Computed values

At the WC level, TiNiSi4 (P4/mmm) (ε_biax = +1.6% in the (100) plane, all other strains zero) shows a near-Fermi-level density of states (DOS, window half-width ≈ 0.2 eV) of 0.377 states/eV per atom.
At the SevenNet-l3i5 (machine-learned potential) level, LiTiNO (Pmmn) shows a cell volume per atom of 9.3 A^3/atom.